crystal, space group, theory, remark, ΔE_mix vs. Cm In₂Ga₂AlP₅ and Cm In₂Ga₂AlAs₅ [meV atom⁻¹]
In₂Ga₂AlAs₄P, "Cm, #8", PBEsol+D3(BJ), doubtful: it includes the strain energy of another functional's geometry, 7.118